## beta-Si3N4, carbon–vacancy complex (C_Si–Vac_N), q = +3, point group Cs
RPBE at r2SCAN's lattice results
mean distance from C to 3 N neighbours (for the defect's C): 1.394 Å